DFT results

[r2SCAN+rVV10] free-standing 6-cation-layer film of hexagonal P-3m1 La2O3 with (0001) faces, Miller-indexed on a 3.9 × 3.9 × 6.1 Å cell, 2×2 surface supercell, no adsorbates, 1 Al replacing La per 53 Å² cell in the outermost cation layer (remark: not checked against measurements; includes a lasting rearrangement of the host): mean change on doping in the bond vectors of cation layer 1 (counted from the face near the dopants) = 1.63 Å, mean change on doping in the bond vectors of cation layer 2 (counted from the face near the dopants) = 0.51 Å, mean change on doping in the bond vectors of cation layer 3 (counted from the face near the dopants) = 0.09 Å, mean change on doping in the bond vectors of cation layer 4 (counted from the face near the dopants) = 0.05 Å, mean change on doping in the bond vectors of cation layer 5 (counted from the face near the dopants) = 0.03 Å, mean change on doping in the bond vectors of cation layer 6 (counted from the face near the dopants) = 0.03 Å
[HSE06 hybrid DFT] magnesium oxide (MgO), technetium incorporated on the magnesium sublattice (Tc_Mg), charge +3, spin 1, about D4h symmetry, nucleus: O with 6 Mg at 2.08 to 2.14 Å, 3.6 Å from the atom with the most spin, mean of 8 alike: principal ¹⁷O hyperfine value (smallest in size) = 0.17 MHz, principal ¹⁷O hyperfine value (middle in size) = -0.24 MHz, principal ¹⁷O hyperfine value (largest in size) = -0.64 MHz, core-polarization part of the isotropic ¹⁷O hyperfine coupling = -0.01 MHz